Calculated properties

* tetragonal Ni₂BaGe₂O₇ (I4/mmm): HISS (remark: not the ground state) volume 11 Å³ per atom
* orthorhombic zinc metagermanate (ZnGeO₃) (Amm2), +1.6% axial strain in the [010] direction: rigid-ion Morse (force field) volume 14 Å³ per atom